Calculated properties

| Crystal | Case | Method | Remark | Quadrupole coupling C_Q of ¹¹⁵In [MHz] |
|---|---|---|---|---|
| amorphous InGaZnO4 | In atom (bonded to 5 O and 1 H; to 6 O without the defect; 2.18 Å from the defect) at an O vacancy holding one H (charge +1; as H on metal; the missing O was bonded to 3 In and 1 Ga; nearest metals In at 2.1 Å, In at 2.2 Å, Ga at 2.3 Å, In at 2.3 Å and Ga at 3.3 Å) | LAK on r2SCAN geometries | such values missed their lab check, which had only other elements; a learned potential made the glass | -114 |